First-principles data

According to LDA, hexagonal Po1 Zn1 [P63mc] (remark: without LO-TO splitting) has a highest optical phonon frequency at Γ of 174 cm^-1.
According to HSE06+D3(BJ), orthorhombic C4H11NO2Te [Pmn21] (at 3 GPa) has a calculated min. direct gap of 3.828 eV.
At the PBEsol+SOC level, hexagonal Al3 Co2 W3 [P-62m] shows an electronic density of states near the Fermi level (within about 0.2 eV) of 0.649 states/eV per atom.
According to WC, cubic Co1 Ti1 [Pm-3m] (-2.4% uniaxial strain along [111]) (remark: doubtful) has a largest on-site spin moment of 0.751 μ_B.
At the LDA (VWN) level, tetragonal Co4 Cu2 Ni1 Rh1 [P4/mmm] (on the lattice of Ir2RhCo4Ni) shows an electronic density of states near the Fermi level (within about 0.2 eV) of 1.556 states/eV per atom, a spin polarization ratio near the Fermi energy of -72.07 % and a largest on-site spin moment of 1.697 μ_B.
At the MACE-MPA-0 (machine-learned potential) level, V2CSn [Ama2] (remark: without LO-TO splitting) shows a highest optical phonon frequency at Γ of 446 cm^-1.
At the GGA-PBEsol level, monoclinic ordered TiSe0.75S0.25 [C2] shows a G_VRH of 92.62 GPa, an E_VRH of 226.6 GPa, a ν (Hill average) of 0.223, an aggregate compressional wave velocity VP of 6.587 km s⁻¹, a vt (polycrystal) of 3.931 km s⁻¹ and an elastic Debye temperature θD of 514.7 K.
According to r²SCAN+rVV10, tetragonal Ba2 Ni1 P2 [I4/mmm] has an electronic density of states near the Fermi level (within about 0.2 eV) of 0.249 states/eV per atom, a spin polarization ratio near the Fermi energy of -67.08 % and a largest on-site spin moment of 1.010 μ_B.
According to LDA, tetragonal Bi1 Ni1 Pt6 [P4/mmm] has an electronic density of states near the Fermi level (within about 0.2 eV) of 1.440 states/eV per atom, a spin polarization ratio near the Fermi energy of -44.81 % and a largest on-site spin moment of 0.713 μ_B.
At the r²SCAN level, Sc6Sb4SeS [C2] shows an electronic density of states near the Fermi level (within about 0.4 eV) of 0.400 states/eV per atom.
According to r²SCAN+D3(BJ), hexagonal S9 Sb2 Si3 [P63/m] has a unit cell dimension a of 8.409 angstrom, a lattice parameter c of 11.68 angstrom, a density ρ of 2.862 g cm⁻³, an average nearest-neighbor distance of 2.167 angstrom, a shortest Sb nearest-neighbour distance of 2.483 angstrom and a d_max from Sb to its first coordination shell of 2.483 angstrom.
According to WC, tetragonal Mo2 Si2 V1 [P4/mbm] (remark: doubtful: it includes the strain energy of another functional's geometry) has a formation energy from the elements of -0.36 eV/atom.
At the r²SCAN level, hexagonal Al3 C1 Sc5 [P63/mcm] shows a formation energy from the elements of -0.47 eV/atom.
According to MS2, tetragonal Au2 Ce1 Si2 [I4/mmm] (on the lattice of CeCu2Si2) has a calculated electronic band gap of 0.00 eV.
According to r²SCAN+D3(BJ), elpasolite Cs2AgBiBr6 (at 3 GPa) has an effective mass of electrons of 0.29 m_e.
According to SevenNet-0 (machine-learned potential), MnAu3In [P21/m] has a formation energy from the elements of -0.12 eV/atom.